Q: What does ωB97X-D3(BJ) give for the gas-phase protolysis Ru(acac)2(CO)2 + H2O2 → Ru(acac)(OOH)(CO)2 + Hacac (Hacac: acetylacetone (enol), acac: acetylacetonate)?
A: The distance between the newly bonded Ru and O atoms in the first product is 1.99 angstrom, the Mayer bond index for the Ru-O bond formed in the first product is 1.00, the q_Ru (Hirshfeld, product 1) is 0.43 e, the H-O distance (new bond, second product) is 1.01 angstrom and the BO_Mayer(H–O) of the new bond in product 2 is 0.86.

Q: What does ωB97X-D3(BJ) give for the reaction of RuO(OH)2F2 with H2O to form RuO(OH)3F and HF in the gas phase?
A: The distance between the newly bonded Ru and O atoms in the first product is 1.86 angstrom, the Mayer bond index for the Ru-O bond formed in the first product is 0.96, the q_Ru (Hirshfeld, product 1) is 0.92 e, the H-F distance (new bond, second product) is 0.93 angstrom and the BO_Mayer(H–F) of the new bond in product 2 is 0.97.